AlB3N4 [Imm2, no. 44], at a pressure of 3 GPa; r²SCAN+D3(BJ); longest B bond length in the first coordination shell 1.507 Å; relative volume change -6.824 %
FeCoB2 [Amm2, no. 38], uniaxial [100] strain of -1%; DFT-PBE; longest B bond length in the first coordination shell 1.826 Å; mean lateral strain ε_lat 0.380 %
AlBN2 [Pmmn, no. 59]; rev-vdW-DF2; longest B bond length in the first coordination shell 1.544 Å